Calculated properties

With r²SCAN+rVV10, we obtain for the reaction Ga-N-H* + AlMe3 → Ga-N-AlMe2* + CH4 (next cycle's ligand exchange; following N-H* + GaMe3 → N-GaMe2* + CH4 and then N-GaMe2* + NH3 → N-GaMe(NH2)* + CH4 and then N-GaMe(NH2)* + NH3 → N-Ga(NH2)2* + CH4; the grafted Ga is bonded to one N and one NH2 of the surface) on β-Si3N4(0001) with 6.0 NH2 and 6.0 NH per nm² (1.50 nm² cell) a vibrational zero-point contribution to the energy barrier from the adsorbed state of -0.14 eV, a ΔZPE (separated reactants → transition state) of -0.03 eV, a ZPE(adsorbed pre-reaction complex) − ZPE(separated reactants) of 0.11 eV and a vibrational zero-point energy of the separated products relative to the separated reactants of 0.03 eV.

With r²SCAN+rVV10, we obtain for the reaction O-H* + ZrI4 → O-ZrI3* + HI (first ligand exchange) on hydroxylated m-HfO2(-111) (2.3 terminal OH nm⁻², 2.3 bridging OH nm⁻²) (simulation cell of area 1.31 nm²) (remark: other bonds change too) a zero-point correction to the activation barrier (from the start of the path) of -0.01 eV, a ΔZPE (separated reactants → transition state) of 0.02 eV and a vibrational zero-point energy of the separated products relative to the separated reactants of -0.12 eV.

Calculations on the reaction AlCH3(g) + H* → AlH(CH3)* (insertion in a surface bond) at a surface Ga atom on H-precovered GaN(0001) (three-quarters of the surface atoms H-terminated, A = 1.05 nm² per cell) with r²SCAN+rVV10 yield a ZPE shift of the forward reaction barrier, from the adsorbed state of -0.07 eV, a ZPE(TS) − ZPE(separated reactants) of 0.04 eV, a ZPE shift of the initial-state adsorption energy (before reaction) of 0.11 eV and a change in zero-point energy from the separated reactants to the product of 0.09 eV.

With r²SCAN+rVV10, we obtain for the etch step SOCl2(g) → Cl (on 1 Ni) + SOCl (on 2 Ni and 1 O), with the surface's Ni-O parted (SOCl2 breaking its S-Cl bond) on NiO(100) at zero adsorbate coverage (cell area 1.38 nm²) (remark: no Hubbard U; the path starts from an adduct; the saddle covers only a later part of the step; the saddle may be that of another motion) a ZPE correction to Ea, referenced to the start of the path of -0.02 eV.

With r²SCAN+rVV10, we obtain for the reaction SiH4(g) → SiH3* + H* (dissociative adsorption; SiH3 goes to the Ge atom and H to the B atom) at the two atoms of one dimer (bare Ge and bare B) on clean Ge(001)-2×1 (2.56 nm² cell) (remark: the saddle covers only a later part of the step) a ZPE(TS) − ZPE(initial state of the path) of -0.01 eV and a ZPE(TS) − ZPE(separated reactants) of 0.06 eV.

With r²SCAN+rVV10, we obtain for the etch step *Zr + *OH + HF(g) + HF(g) → *Zr-F + HF(g) + H2O(g) (HF turning OH into H2O, with a second HF as the proton's relay) on monoclinic ZrO2(-111), hydroxylated, with 2.3 terminal and 2.3 μ-OH and 2.3 H2O per nm² (in-plane cell area of 1.33 nm²) (remark: the saddle covers only a later part of the step) a zero-point correction to the activation barrier (from the start of the path) of -0.01 eV and a ΔZPE (separated reactants → TS) of 0.18 eV.

Calculations on the reaction O-H* + Al2Me6 → O-Al2Me5* + CH4 (first ligand exchange) on hydroxylated α-Al2O3(0001), with 15.3 bridging OH per nm² (simulation cell of area 1.37 nm²) with r²SCAN+rVV10 yield a vibrational zero-point contribution to the energy barrier from the adsorbed state of -0.13 eV, a ΔZPE (separated reactants → transition state) of -0.02 eV and a vibrational zero-point energy of the separated products relative to the separated reactants of -0.07 eV.

Calculations on the reaction NH2* → NH* + H* (ligand's decomposition on a metal; following NH3 → NH2* + H) on pristine Ta(110) surface (surface supercell of 1.23 nm²) with r²SCAN+rVV10 yield a change in activation barrier due to zero-point energy of -0.10 eV and a ΔZPE of reaction of -0.08 eV.

With r²SCAN+rVV10, we obtain for the ligand transfer O* + BF3 → O-BF2* + F*, which hands F to a top Zn atom (originally bonded to 3 O) on unmodified (10-10) surface of B4-type (wurtzite) ZnO (cell area 1.34 nm²) a difference in zero-point energy between the transition state and the adsorbed state (TS minus adsorbed) of -0.03 eV.

Calculations on the ligand transfer F* + SiHCl(CH3)2 → H* + SiFCl(CH3)2, which hands H to a top Si atom (originally bonded to 3 O and 1 F) on amorphous SiO2 film surface carrying 4.1 fluorine atoms per nm² (cell area 1.45 nm²) with r²SCAN+rVV10 (remark: one patch of a glass that a learned potential made; the surface is metastable, as it has a lower form) yield a difference in zero-point energy between the transition state and the adsorbed state (TS minus adsorbed) of -0.01 eV, a ΔZPE of the transition state relative to the separated reactants of 0.03 eV, a zero-point energy change upon adsorption prior to reaction of 0.03 eV and a difference in zero-point vibrational energy between the separated products and the separated reactants of 0.01 eV.

Calculations on the reaction GaCH3* → Ga* + CH3* (decomposition of an adsorbed fragment; the group's CH3 moves to a surface Ge atom that is two bonds from its site) bridging the two atoms of one dimer (Ge and Ge) on otherwise uncovered germanium (001) surface with 2×1 periodicity (surface supercell of 2.56 nm²) with r²SCAN+rVV10 (remark: the surface rearranged as it relaxed) yield a ZPE(TS) − ZPE(initial state of the path) of -0.04 eV.

With r²SCAN+rVV10, we obtain for the reaction AsH2C(CH3)3(g) + CH3* → AsHC(CH3)3* + CH4(g) (exchange with a surface group; the molecule's H atom bonds to the surface group's C atom, and the rest of the molecule stays on the surface) at a surface Ga atom on (110) face of GaP, otherwise bare (adsorbate on an adjacent P: H, cell area: 1.25 nm²) a vibrational zero-point contribution to the energy barrier from the adsorbed state of -0.08 eV, a ΔZPE (separated reactants → transition state) of -0.06 eV, a ZPE(adsorbed pre-reaction complex) − ZPE(separated reactants) of 0.02 eV and a vibrational zero-point energy of the separated products relative to the separated reactants of 0.03 eV.

Calculations on the etch step (*NH)(*O)SiF2 + HF(g) + H2O(g) → (*NH)SiF3 + *OH + H2O(g) (HF breaking the Si-O back bond, with H2O as the proton's relay; once the site has reacted with 1 HF) on a-Si2N2O with coverages of 1.7 nm⁻² for NH2, 3.4 nm⁻² for OH and 3.4 nm⁻² for NH (reacting Si with initial Si–F 1.58, 1.60 Å, Si–O 1.62 Å and Si–N 1.68 Å, 1.62 Å bond cleaved, 1.18 nm² supercell) with r²SCAN+rVV10 (remark: one patch of a glass that a learned potential made; one site of one small amorphous model; the saddle covers only a later part of the step; the surface is metastable, as it has a lower form) yield a zero-point energy term ΔZPE in the reaction barrier from the adsorbed state of 0.08 eV and a ΔZPE (separated reactants → TS) of 0.21 eV.

Calculations on the reaction GeH4(g) + H* → GeH3* + H2(g) (exchange with a surface group; the molecule's H atom bonds to the surface group's H atom, and the rest of the molecule stays on the surface) at a surface In atom on H-precovered InN(0001) (three-quarters of the surface atoms H-terminated, A = 1.30 nm² per cell) with r²SCAN+rVV10 yield a ZPE shift of the forward reaction barrier, from the adsorbed state of -0.06 eV, a ZPE(TS) − ZPE(separated reactants) of -0.04 eV, a ZPE shift of the initial-state adsorption energy (before reaction) of 0.01 eV and a zero-point vibrational contribution to the energy of reaction, from isolated reactants to isolated products of -0.08 eV.

Calculations on the reaction O-H* + O-SnMe3* → (O)2SnMe2* + CH4 (later ligand exchange; following O-H* + SnMe4 → O-SnMe3* + CH4; the grafted Sn is bonded to one O of the surface) on hydroxylated rutile-phase SnO2(110) bearing 4.7 terminal and 4.7 bridging OH groups per nm² (surface supercell of 1.29 nm²) with r²SCAN+rVV10 (remark: sensitive to the slab's thickness) yield a change in activation barrier due to zero-point energy of -0.13 eV and a ZPE(separated products) − ZPE(initial state) of -0.05 eV.

Calculations on the ligand transfer F* + TiCl4 → Cl* + TiFCl3, which hands Cl to a top Ga atom (originally bonded to 6 F) on sixfold-coordinated site on GaF3(01-12) (cell area 2.01 nm²) with r²SCAN+rVV10 (remark: the saddle covers only part of the step; the saddle may be that of another motion) yield a difference in zero-point energy between the transition state and the adsorbed state (TS minus adsorbed) of -0.03 eV and a ΔZPE of the transition state relative to the separated reactants of 0.02 eV.

Calculations on the etch step *RuF3 + *F → RuF4(g) (the Ru is an adatom, and takes F from the terrace) on (110) surface of RuAl with 1.0 terrace F per nm² (cell area 1.00 nm²) with r²SCAN+rVV10 (remark: r2SCAN+rVV10's magnetism here may be an artefact) yield a change in zero-point energy from initial state to transition state of -0.03 eV.

With r²SCAN+rVV10, we obtain for the etch step Br2(g) → Br (on 1 As) + Br (on 1 In) (Br2 breaking its Br-Br bond) on uncovered InAs (110) crystal face (in-plane cell area of 1.57 nm²) (remark: the saddle may be that of another motion) a zero-point energy term ΔZPE in the reaction barrier from the adsorbed state of 0.00 eV and a ΔZPE (separated reactants → TS) of 0.01 eV.

With r²SCAN+rVV10, we obtain for the reaction TiCl2* → TiCl* + Cl* (further dissociation; following TiCl4 → TiCl3* + Cl* and then TiCl3* → TiCl2* + Cl*; the grafted Ti is bonded to four Co of the surface) on bare Co(0001) (0.84 nm² cell) a change in activation barrier due to zero-point energy of -0.02 eV and a ΔZPE of reaction of -0.01 eV.

With r²SCAN+rVV10, we obtain for the etch step *Ga + *OH + HI(g) → *Ga-I + H2O(g) (HI turning OH into H2O) on hydroxylated β-Ga2O3(010) with 5.8 terminal and 5.8 bridging OH per nm² (in-plane cell area of 1.37 nm²) (remark: the saddle covers only a later part of the step) a zero-point correction to the activation barrier (from the start of the path) of 0.00 eV and a ΔZPE (separated reactants → TS) of 0.15 eV.

Calculations on the reaction SnCl2(g) + H* → SnHCl2* (insertion in a surface bond) at a surface Sn atom next to Ge on H/Ge(001)-(2×1) (surface supercell of 2.56 nm²) with r²SCAN+rVV10 yield a ZPE shift of the forward reaction barrier, from the adsorbed state of -0.03 eV, a ZPE(TS) − ZPE(separated reactants) of -0.01 eV, a ZPE shift of the initial-state adsorption energy (before reaction) of 0.02 eV and a change in zero-point energy from the separated reactants to the product of 0.03 eV.

With r²SCAN+rVV10, we obtain for the etch step (*Si)SiCl3 + Br(g) → *Si• + SiBrCl3(g) (Br• breaking the last Si-Si back bond; once the site has reacted with 2 Cl2) on silicon (100)-(2×1) with a single chlorine on each dimer atom (cell area 1.18 nm²) (remark: includes the strain of a crowded layer) a difference in zero-point energy between the transition state and the adsorbed state (TS minus adsorbed) of -0.02 eV.

Calculations on the etch step (*Si)2GeCl2 + HCl(g) → (*Si)GeCl3 + *SiH (HCl breaking the Ge-Si back bond; once the site has reacted with 1 HCl) on Cl-terminated Si0.5Ge0.5(100)-(2×1) with one Cl per dimer atom (Ge site, starting coordination 2 Cl (2.17, 2.19 Å) + 2 Si (2.41, 2.43 Å), rupture of the 2.43 Å bond, lateral cell area 1.22 nm²) with r²SCAN+rVV10 (remark: includes the strain of a crowded layer; one random arrangement of the alloy) yield a zero-point energy term ΔZPE in the reaction barrier from the adsorbed state of -0.07 eV, a ΔZPE (separated reactants → TS) of -0.05 eV, a zero-point energy term in the adsorption energy of the pre-reaction complex of 0.02 eV and a ΔZPE_rxn (separated reactants → product) of 0.06 eV.

With r²SCAN+rVV10, we obtain for the reaction S (adatom) + Si (top layer) → S (top layer) + Si (adatom) (an adatom's exchange into the top layer) on bare Si0.5Ge0.5(001)-2×1 surface, epitaxially strained to silicon (−2.0%) (surface supercell of 2.36 nm²) (remark: its electronic state is in doubt; one random arrangement of the alloy) a change in activation barrier due to zero-point energy of -0.04 eV.

With r²SCAN+rVV10, we obtain for the ligand transfer F* + HBr → Br* + HF, which hands Br to a top Hf atom (originally bonded to 6 F) on (100) surface of HfF4 (cell area 1.52 nm²) a difference in zero-point energy between the transition state and the adsorbed state (TS minus adsorbed) of -0.06 eV, a ΔZPE of the transition state relative to the separated reactants of 0.01 eV, a zero-point energy change upon adsorption prior to reaction of 0.07 eV and a difference in zero-point vibrational energy between the separated products and the separated reactants of 0.05 eV.

Calculations on the reaction NH3 → NH2* + H* (dissociative adsorption) on MgO(100) surface, no adsorbates or surface termination groups (surface supercell of 1.41 nm²) with r²SCAN+rVV10 (remark: the saddle covers only part of the step; the saddle may be that of another motion) yield a ZPE(TS) − ZPE(initial state of the path) of 0.00 eV and a ZPE(TS) − ZPE(separated reactants) of 0.06 eV.

With r²SCAN+rVV10, we obtain for the ligand transfer F* + Sn(acac)2 → acac* + SnF(acac), which hands acac to the added Zn atom (originally bonded to 5 F) on ZnF2(110) slab with one more ZnF2 unit (cell area 1.65 nm²) (remark: the saddle covers only a later part of the step) a ZPE correction to Ea, referenced to the start of the path of -0.01 eV and a ΔZPE of the transition state relative to the separated reactants of -0.01 eV.

With r²SCAN+rVV10, we obtain for the reaction O-GaCl2* + H2O → O-GaCl(OH)* + HCl (co-reactant's ligand exchange; following O-H* + GaCl3 → O-GaCl2* + HCl; the grafted Ga is bonded to one O and one OH of the surface) on bixbyite-structure In2O3(111) surface hydroxylated with 3.4 bridge-bonded OH per nm² (surface supercell of 1.78 nm²) a ZPE shift of the forward reaction barrier, from the adsorbed state of -0.15 eV, a ZPE(TS) − ZPE(separated reactants) of -0.03 eV, a ZPE shift of the initial-state adsorption energy (before reaction) of 0.12 eV and a zero-point vibrational contribution to the energy of reaction, from isolated reactants to isolated products of -0.06 eV.

With r²SCAN+rVV10, we obtain for the reaction H2S(g) → SH* + H* (dissociative adsorption; SH goes to the Al atom and H to the Sb atom) at two bonded surface atoms (bare Al and bare Sb) on clean AlSb(110) (1.61 nm² cell) a ZPE shift of the forward reaction barrier, from the adsorbed state of -0.11 eV, a ZPE(TS) − ZPE(separated reactants) of -0.04 eV, a ZPE shift of the initial-state adsorption energy (before reaction) of 0.07 eV and a change in zero-point energy from the separated reactants to the product of 0.01 eV.

Calculations on the reaction W(CO)5* → W(CO)4* + CO* (further dissociation; following W(CO)6 → W(CO)5* + CO*; the grafted W is bonded to four W of the surface) on pristine W(110) surface (surface supercell of 1.13 nm²) with r²SCAN+rVV10 yield a ZPE(TS) − ZPE(initial state of the path) of 0.00 eV and a ΔZPE of reaction of 0.01 eV.

Calculations on the reaction H2S(g) → SH* + H* (dissociative adsorption; SH goes to the Ga atom and H to the Sb atom) at two bonded surface atoms (bare Ga and bare Sb) on clean GaSb(110) (1.58 nm² cell) with r²SCAN+rVV10 yield a ZPE shift of the forward reaction barrier, from the adsorbed state of -0.10 eV, a ZPE(TS) − ZPE(separated reactants) of -0.03 eV, a ZPE shift of the initial-state adsorption energy (before reaction) of 0.07 eV and a change in zero-point energy from the separated reactants to the product of 0.02 eV.

Calculations on the reaction SiCl4 → SiCl3* + Cl* (dissociative adsorption) on pristine Rh(111) surface (surface supercell of 0.99 nm²) with r²SCAN+rVV10 (remark: r2SCAN+rVV10's magnetism here may be an artefact) yield a ZPE shift of the forward reaction barrier, from the adsorbed state of -0.01 eV, a ZPE(TS) − ZPE(separated reactants) of -0.01 eV, a ZPE shift of the initial-state adsorption energy (before reaction) of 0.01 eV and a change in zero-point energy from the separated reactants to the product of -0.01 eV.